| formula | space group | method | result |
|---|---|---|---|
| GaPd₈Si₂ | C2/m | DFT-r2SCAN | interband part of Im ε(ω) at a photon energy of 3 eV 11; interband part of Im ε(ω) at a photon energy of 5 eV 5.9 |
| BaMg5Zn2 | Immm | DFT-r2SCAN | interband part of Im ε(ω) at a photon energy of 3 eV 8.0; interband part of Im ε(ω) at a photon energy of 5 eV 1.8 |
| PrMgSi2 | I41/amd | DFT-r2SCAN | interband part of Im ε(ω) at a photon energy of 3 eV 19; interband part of Im ε(ω) at a photon energy of 5 eV 8.0 |
| CuLaZn | Pnma | DFT-r2SCAN | interband part of Im ε(ω) at a photon energy of 3 eV 8.1; interband part of Im ε(ω) at a photon energy of 5 eV 5.1 |
| Fe₂NiTa | P4/mmm | DFT-r2SCAN | interband part of Im ε(ω) at a photon energy of 0.5 eV 30; interband part of Im ε(ω) at a photon energy of 0.75 eV 30; interband part of Im ε(ω) at a photon energy of 1 eV 24; interband part of Im ε(ω) at a photon energy of 1.25 eV 24; interband part of Im ε(ω) at a photon energy of 1.5 eV 31; interband part of Im ε(ω) at a photon energy of 2 eV 28 |
| Cu₂SiSr | R3̄m | DFT-r2SCAN | interband part of Im ε(ω) at a photon energy of 3 eV 7.7; interband part of Im ε(ω) at a photon energy of 5 eV 5.0 |
| permingeatite (Cu₃SbSe₄) | - | DFT-r2SCAN | interband part of Im ε(ω) at a photon energy of 3 eV 8.1; interband part of Im ε(ω) at a photon energy of 5 eV 5.4 |
| Al₄Ba₃Ga₂ | C2/m | DFT-r2SCAN | interband part of Im ε(ω) at a photon energy of 0.5 eV 39; interband part of Im ε(ω) at a photon energy of 0.75 eV 23; interband part of Im ε(ω) at a photon energy of 1 eV 21; interband part of Im ε(ω) at a photon energy of 1.25 eV 17; interband part of Im ε(ω) at a photon energy of 1.5 eV 16; interband part of Im ε(ω) at a photon energy of 2 eV 16 |